Simulation summary

α-cristobalite SiO2(101) with 4.9 single silanols per nm², band of the Si-O stretch of OH bonded to Si (mixed with the bend of OH bonded to Si; motion of the slab's own bonds; the lower in wavenumber of 2 such; 2 modes per cell) at the reacting site after the step O-H* + HfCp2Me2 → O-Hf(C5H5)2Me* + CH4, 1.6 nm² cell / PBEsol (remark: not checked against measurements; the product may have lower forms) / out-of-plane IR intensity per cell 39 km/mol